[r2SCAN] Ge at the coincidence interface of Cu(111) with O-terminated α-quartz SiO2(0001), one solute atom per 0.66 nm², matched at 4:1 surface cells, rotated by 0°, SiO2 strained by 2.8% and 2.8% (remark: not checked against measurements; an idealized interface, with no sites tried inside the SiO2): energy change on moving the solute from a substitutional site in bulk Cu to the most stable segregation site = -0.30 eV
[r2SCAN] amorphous oxide of In and Ga in the atomic ratio 2:1, Ga atom (bonded to 6 O at 1.87 to 2.15 Å), pristine, quenched model 4 (remark: such values missed their lab check; a learned potential made the glass): gallium-71 quadrupolar coupling C_Q = -12.9 MHz, asymmetry parameter η of the electric field gradient tensor = 0.86